{"compound": "amorphous InGaZnO₄ with a low mass density of 5.53 g cm⁻³", "system": "O atom (bonded to 1 In and 3 Ga at 1.87 to 2.31 Å), quenched structure 7, no defects", "method": "LAK on r2SCAN geometries", "remark": "such values missed their lab check; a learned potential made the glass", "¹⁷O NMR quadrupolar coupling parameter C_Q [MHz]": 3.61}